- Cs2GeSb2 (Ibam): hybrid DFT (HSE06) theoretical Eg (direct) 1.30 eV, bandgap calculated with spin–orbit coupling (SOC) 1.05 eV
- Ge7Si3O20 (Cmmm): DFT (r2SCAN) theoretical density 5.72 g/cm3, energy above the lowest-energy combination of other phases 57 meV per atom, cohesive energy (E_coh) 5.39 eV atom⁻¹
- Ni5Mo7O26 (P2): r2SCANh formation energy -1.89 eV atom⁻¹
- (0 1 1) K15Ga7Al8O28(NH2)F3 surface (P1): DFT (r2SCAN) (remark: perhaps lowered by a distortion) E_surf 0.88 J/m2
- SiO2 (Pm-3m), interstitial Cu: r2SCAN, against HSE06's band edges depth of the donor charge transition level from the CBM 5.73 eV, depth of the deepest CTL from the closest band edge 1.64 eV, acceptor transition level relative to the valence band maximum 6.76 eV
- Lu2CuGa3 (P3m1): DFT (r2SCAN) bulk modulus 90 GPa
- RuIrZn6 (P-3m1): DFT (r2SCAN) theoretical density 10.53 g/cm3, energy above the lowest-energy combination of other phases 40 meV per atom, cohesive energy (E_coh) 2.97 eV atom⁻¹, N(EF) 0.39 per eV per atom
- Ni27MnO28 (C2/m): r2SCAN+U theoretical density 6.72 g/cm3, energy above the lowest-energy combination of other phases 2 meV per atom